formula & symmetry & theory & remark & energy of mixing from ZnO and MgO in the Fm-3m structure [meV/atom] \\
\hline
ZnMg₃O₄ & No. 221 & HSE06 & doubtful: it includes the strain energy of another functional's geometry & -2.117 \\
Zn₃MgO₄ & No. 221 & PBEsol & - & -5.747 \\
ZnMgO₂ & No. 123 & rigid-ion Morse (force field) & - & 3.407 \\